dried amorphous SiO2, with strained, exposed Si and 1.4 free OH per nm², surface Si atom (bonded to 3 O, and to O of the adsorbate; 1.1 Å below the adsorbate-free surface's top heavy atom) beside reacted CF3COOH (split into C2F3O2 (on Si) and H (on O)), coverage 0.69 per nm² by PBEsol ΔSCF on r2SCAN+rVV10 geometries (remark: its lab check passed, but had no case like this; one small patch, and a learned potential made the glass; the surface is metastable, as it has a lower form; other products may be lower) -> Si 2p3/2 BE (vs. E_vac of the adsorbate-free surface, one-point calibration to experiment) 109.53 eV, Si 2p3/2 binding energy shift relative to the substrate peak 0.96 eV
bare Si(100) slab with p(2×2) dimer buckling, surface Si atom (bonded to 4 Si, and to Si of the adsorbate; 1.7 Å below the adsorbate-free surface's top heavy atom) beside reacted SiCl2 (split into ClSi (on Si) and Cl (on Si)), coverage 0.85 per nm² by PBEsol ΔSCF on r2SCAN+rVV10 geometries (remark: its lab check passed, but had no case like this; other products may be lower) -> Si 2p3/2 BE (vs. E_vac of the adsorbate-free surface, one-point calibration to experiment) 104.47 eV, Si 2p3/2 binding energy shift relative to the substrate peak 0.13 eV